Computed values

Si(111), with one H on each top Si atom, etch step (*Si)GeCl3 + HF(g) → *SiH + GeCl3F(g) (HF breaking the last Ge-Si back bond), 1.15 nm² cell / r²SCAN+rVV10 (remark: not checked against measurements) / binding energy of the reactant on the surface before reaction (negative if bound) -0.27 eV / net reaction energy including product desorption, relative to the separated reactants 0.24 eV / ΔE from separated reactants to adsorbed products, prior to desorption -0.01 eV / E$_{des}$(product) 0.24 eV
α-cristobalite SiO$_{2}$(101) with single silanols (one OH per surface Si) at 4.9 per nm², reaction OH* + CF3COOH → O2CCF3* + H2O (surface group's replacement), 1.63 nm² simulation cell / r²SCAN+rVV10 (remark: not checked against measurements) / pre-reaction adsorption energy, negative when bound -0.92 eV / overall reaction energy, from separated reactants to separated products 0.09 eV / energy of reaction from isolated reactants to isolated products, at the best site identified 0.01 eV / energy of the adsorbed products relative to the separated reactants, before desorption -0.50 eV / energy required to desorb the gaseous product 0.59 eV